Calculated properties

(101) surface of α-cristobalite SiO2 with 4.9 Q³ silanols/nm², band of the rock of CH3 bonded to N (mixed with the antisymmetric N-C stretch of CH3 bonded to N; bend of OH bonded to Si; the 3rd highest in wavenumber of 3 such; one mode per cell) at the reacting site before the step O-Mo(NMe2)3* → O-MoH(NMe2)2* + MeN=CH2 (earlier: Mo(NMe2)4 binds at O-H and loses NMe2 as HNMe2), 1.6 nm² supercell by rev-vdW-DF2 (remark: not checked against measurements) => infrared intensity I_⊥ (per cell, field perpendicular to the surface plane) 4.9 km/mol